DFT results

Calculations on HCl adsorbed on the Al/Rh termination of RhAl(110) with r2SCAN+rVV10//rev-vdW-DF2 (remark: the same calculation in rev-vdW-DF2 missed its lab check on binding energies; some starts fell apart, so it may be short-lived) yield a harmonic free energy of adsorption at 10 Pa and 200 °C of 0.67 eV, a harmonic free energy of adsorption at 10 Pa and 300 °C of 0.85 eV and a harmonic free energy of adsorption at 10 Pa and 400 °C of 1.04 eV.

Calculations on the reaction Si-H + HCl → Si-Cl + H2 of one molecule with one Si-H bond in hydrogenated amorphous SiCN with 39 atomic percent hydrogen (simulated as Si36N22C28H54) (avg. over 3 typical bond sites) with r2SCAN+rVV10 (remark: barely checked against measurements; the glass is a bond-switching model; probably about 0.2 eV too low, to judge by coupled cluster on molecules) yield an ETS (vs. free gas + empty glass) of 1.04 eV and an E_act with respect to the molecule's most favorable state next to the bond of 1.50 eV.

Calculations on a surface Si atom (bonded to H, 4 Ni and Si; 0.2 Å above the adsorbate-free surface's top heavy atom) beside reacted HCl (split into Cl (on Si) and H (on Si)) on clean NiSi(010) surface (indexed in Pnma with b as the shortest axis) (adsorbate coverage of 0.89 per nm²) with PBEsol ΔSCF on r2SCAN+rVV10 geometries (remark: its lab check passed, but had no case like this; the thin slab distorts; the surface is metastable, as it has a lower form; other products may be lower) yield a BE(Si 2p3/2) relative to the Fermi edge with single-line experimental calibration of 99.33 eV and a Si 2p3/2 binding energy shift relative to the substrate peak of -0.44 eV.

Calculations on an O atom (bonded to 4 Zn; 2.81 Å from the defect) at interstitial H (charge -1; as H on metal; nearest metals Zn at 1.6 Å, Zn at 1.8 Å, Zn at 2.3 Å, Zn at 3.1 Å and In at 3.3 Å) in amorphous oxide of In and Zn in the atomic ratio 1:2 with r²SCAN (remark: not checked against measurements; a learned potential made the glass; usually not the lowest form at this charge; includes a lasting rearrangement of the glass; without the cell's charged background, about 0.2 eV higher per unit of positive charge; with the core hole its sign may differ) yield an O 1s BE shift (initial state only) vs. mean O BE of the defect-free film of -0.08 eV and an initial-state O 1s core-level binding energy shift relative to the same atom in the defect-free structure of 0.08 eV.

Calculations on an interstitial nitrogen atom in β-gallium oxide (O site with CN = 3, q = -1, Cs defect geometry) with HSE06 at r2SCAN's lattice yield a d(N–O) at the defect of 1.414 Å.

Calculations on the reaction Si2H6(g) → Si2H5* + H* (dissociative adsorption) at the two atoms of one dimer (bare Si and bare Si) on clean Si0.25Ge0.75(001)-2×1, strained to the lattice of Si (−3.0%) (2.36 nm² cell) with HSE06-D3(BJ)//r2SCAN+rVV10 (remark: not checked against measurements; one random arrangement of the alloy) yield an adsorption energy before reaction (negative if bound) of -0.84 eV and an E(product) − E(separated reactants) of -2.64 eV.

With ωB97X-D3(BJ), we obtain for gaseous Hf(OSiH2OSiH2OSiH2Cl)Cl3 a magnitude of the dipole moment of 4.02 D.

With r²SCAN, we obtain for the Ag-Cl pair (Ag on Cu's site and Cl on Cu's site) in Cu in Fm-3m (108-site supercell, 2.82 Å apart, on lattice sites 2.53 Å apart, sharing no host neighbours) a nearest Cl–Cu separation of 2.38 Å and a Cl off-site displacement of 0.30 Å.